compound & symmetry & functional & shear modulus μ [GPa] & Young's modulus [GPa] & Poisson coefficient & density ρ [g/cm3] & bulk modulus of elasticity [GPa] & universal anisotropy factor A$_U$ & experimental value \\
\hline
Rh$_4$InBi$_{12}$ & Im$\bar{3}$ & r2SCAN+rVV10 & 37.4 & 97.6 & 0.30 & 11 & 82.7 & 0.52 & - \\
SrFeP$_2$O$_7$ & P2$_1$/c & r2SCAN+U & 38.8 & 98.1 & 0.26 & 3.73 & 68.1 & 0.36 & - \\
Pr$_2$B$_5$ & C2/c & DFT-r2SCAN & 70.4 & 176 & 0.25 & 5.70 & 115 & 3.5 & - \\
Er$_4$(Te$_4$O$_{10}$)(SO$_4$)$_4$ & P$\bar{1}$ & DFT-r2SCAN & 25.0 & 57.4 & 0.15 & 5.09 & 23.7 & 1.8 & - \\
BaYMnS$_4$ & P$\bar{1}$ & DFT-r2SCAN & 20.5 & 52.7 & 0.28 & 3.98 & 37.7 & 1.5 & - \\
CuFeF$_6$ & Fm$\bar{3}$m & r2SCAN+U & 55.3 & 143 & 0.29 & 3.57 & 116 & 2.7 & - \\
C$_6$H$_9$KO$_8$ & P2$_1$ & r2SCAN+rVV10 & 10.4 & 28.2 & 0.35 & 1.96 & 30.6 & 3.8 & - \\
CsSmO2 & P63/mmc & DFT-r2SCAN & 39.7 & 102 & 0.29 & 6.70 & 79.5 & 1.6 & - \\
Ca$_2$Ni$_2$Ge$_2$N & C2/m & DFT-r2SCAN & 40.6 & 105 & 0.29 & 5.16 & 81.0 & 1.1 & - \\
LaAuIn & P-62m & DFT-r2SCAN & 34.9 & 91.1 & 0.30 & 9.81 & 77.1 & 0.32 & - \\
La$_4$Rh & I4$_1$/amd & DFT-r2SCAN & 16.0 & 41.5 & 0.30 & 6.26 & 33.7 & 0.03 & - \\
LiTiTe$_2$ & P$\bar{3}$m1 & DFT-r2SCAN & 26.4 & 64.8 & 0.23 & 5.38 & 39.5 & 0.07 & - \\
ordered Sr$_{0.5}$Ca$_{0.5}$RhN & P$\bar{4}$m2 & DFT-r2SCAN & 51.7 & 134 & 0.30 & 5.80 & 92.4 & 2.6 & - \\
HfIr$_2$Pd & P4/mmm & DFT-r2SCAN & 143 & 364 & 0.27 & 18 & 263 & 0.41 & - \\
spinel MgIn$_2$O$_4$ & Fd$\bar{3}$m & DFT-r2SCAN & 65.0 & 170 & 0.31 & 5.90 & 148 & 0.25 & - \\
Y3Fe7Ga2 & R-3m & DFT-r2SCAN & 66.1 & 162 & 0.23 & 6.80 & 98.1 & 0.06 & - \\
LaCe$_5$N$_6$ & C2/m & DFT-r2SCAN & 77.2 & 191 & 0.24 & 7.65 & 122 & 0.01 & - \\
Sr(SCN)$_2$ & C2/c & DFT-r2SCAN & 15.3 & 38.7 & 0.26 & 2.52 & 24.8 & 1.0 & - \\
Ba3Sr2In2 & R-3m & DFT-r2SCAN & 9.8 & 25.0 & 0.28 & 4.49 & 18.8 & 0.25 & - \\
Pd$_4$Pt$_2$Bi & C2/m & DFT-r2SCAN & 32.4 & 91.7 & 0.41 & 15 & 175 & 2.1 & - \\
Zr3Pd4Bi4 & Pm & DFT-r2SCAN & 26.5 & 72.2 & 0.36 & 10.2 & 85.1 & 1.1 & - \\
LaYMg$_{17}$ & R3m & DFT-r2SCAN & 31.4 & 74.9 & 0.19 & 2.30 & 40.6 & 0.03 & - \\
BaSrCuO$_3$ & C2/m & DFT-r2SCAN & 49.9 & 128 & 0.28 & 5.93 & 98.0 & 0.17 & - \\
La$_8$Rh$_5$Ir & I$\bar{4}$ & DFT-r2SCAN & 18.0 & 49.3 & 0.37 & 8.30 & 62.5 & 0.46 & - \\
LaPd$_4$In$_3$ & R$\bar{3}$m & DFT-r2SCAN & 27.3 & 74.8 & 0.37 & 9.36 & 93.1 & 0.35 & - \\
MnGa & I4$_1$/amd & DFT-r2SCAN & 60.3 & 153 & 0.27 & 7.35 & 110 & 3.0 & - \\
In$_2$CrWO$_8$ & Cmmm & r2SCAN+U & 81.8 & 215 & 0.32 & 7.02 & 189 & 2.7 & - \\
BiCu$_7$O$_{12}$ & Im$\bar{3}$ & DFT-r2SCAN & 93.7 & 244 & 0.30 & 7.30 & 205 & 0.01 & - \\
spinel Lu$_2$MnS$_4$ & - & DFT-r2SCAN & 28.9 & 76.3 & 0.32 & 5.47 & 70.9 & 0.31 & density 5.44 g/cm³ (spinel) \\
VNi$_4$Zn$_3$ & P4/mmm & DFT-r2SCAN & 76.8 & 202 & 0.32 & 8.64 & 182 & 1.5 & - \\
LiSb3O8 & P21/c & DFT-r2SCAN & 90.2 & 226 & 0.25 & 6.11 & 151 & 1.1 & - \\
Ag$_{12}$Zn$_3$In & P4/mmm & DFT-r2SCAN & 28.3 & 77.7 & 0.37 & 9.83 & 101 & 1.9 & - \\